| Compound | Space group | Theory | W 5d contribution to N(E_F) in states per eV per W atom | Ir 5d contribution to N(E_F) in states per eV per Ir atom |
|---|---|---|---|---|
| orthorhombic W3Ir5 | Cmmm, #65 | r2SCAN | 0.67 | 0.45 |